{"compound": "Cs₂TiCl₄", "space_group": "C2/c, #15", "method": "r2SCAN+U", "net magnetic moment μ [μB/atom]": 0.00}
{"compound": "NiGe₆₄", "space_group": "R3̄m, #166", "method": "DFT-r2SCAN", "crystal density [g/cm³]": 5.32, "energy above the lowest-energy combination of other phases [meV/atom]": 29, "energy of cohesion [eV atom⁻¹]": 3.87}
{"compound": "Cs₃MgCl₅", "space_group": "I4/mcm, #140", "method": "r2SCAN+rVV10", "formation enthalpy [eV atom⁻¹]": -2.33}
{"compound": "Li₂MgSnSe₄", "space_group": "Pmn2₁, #31", "method": "r2SCAN+rVV10", "net magnetic moment μ [μB/atom]": 0.00}
{"compound": "NaAgAl₂F₈", "space_group": "Amm2, #38", "method": "derived from HSE06, and from the study of self-trapping (r2SCAN, with the carrier's self-interaction removed), with any spin-orbit correction", "theoretical Eg (incl. any SOC shift) − STH level depth [eV]": 1.64}
{"compound": "AuScO₂", "space_group": "R3̄m, #166", "method": "DFT-r2SCAN", "theoretical minimum direct band gap [eV]": 2.29, "theoretical energy gap including spin-orbit interaction [eV]": 2.05}
{"compound": "Ta₃W₂In", "space_group": "Cmcm, #63", "method": "DFT-r2SCAN", "volume [Å³/atom]": 18.3}
{"compound": "Ho₂Ge₂O₇(110) slab", "space_group": "Fd3̄m, #227", "method": "DFT-r2SCAN", "remark": "may be polar", "specific surface energy [J/m^2]": 1.73}